Simulation summary

PBEsol predicts that hexagonal HfTa₅N₆ [P6̄m2, no. 187] has an electron-phonon resistivity at 300 K of 25.8 micro-ohm cm.
LDA predicts that orthorhombic NbVW [Imma, no. 74] has an average DOS within approximately ±0.2 eV of the Fermi level of 0.485 states/eV per atom.
LAK gives orthorhombic Li₂PbS₃ [Imm2, no. 44] a calculated lowest direct band-gap energy E_dir of 1.518 eV.
PBEsol gives trigonal In₂Al₂N₃P [P3m1, no. 156] an average DOS within approximately ±0.2 eV of the Fermi level of 0.208 states/eV per atom.